Simulation summary

Compound; System; Functional; Remark; Quadrupole coupling eQVzz/h of ⁹¹Zr [MHz]
monoclinic zirconia; Fe_Zr center, charge -1, spin 5/2, about C1 symmetry, nucleus: Zr with 7 O at 2.03 to 2.31 Å, 3.83 Å from the atom with the most spin; r2SCAN on HSE06 geometries; not checked against measurements; -24.8